Simulation summary

Within r²SCAN, PtNiCuS4 [Imma, orthorhombic] is found to have a states at the Fermi level of 0.24 per eV per atom.

Within r²SCAN+rVV10, C17H21N [P-1, triclinic] is found to have a mean Bader charge (C) of 0.05 e, a mean Bader charge (H) of 0.01 e and a mean Bader charge (N) of -1.07 e.

Within r²SCAN, Pd2RhCa4 [R-3m, rhombohedral] is found to have a resistivity times mean free path along worst axis of 35.8 ×10⁻¹⁶ Ω m².

CdMnLa2As2O2 [P-4m2, tetragonal] was studied in r²SCAN, where its electron density of states mass equals 0.96 m_e, its effective density of conduction states at 300 K equals 2.4e+19 per cm³, its distance to the next conduction band of its spin equals 0.27 eV, its hole mass equals 1.1 m_e, its hole density of states mass equals 5.4 m_e and its effective density of valence states at 300 K equals 3.1e+20 per cm³.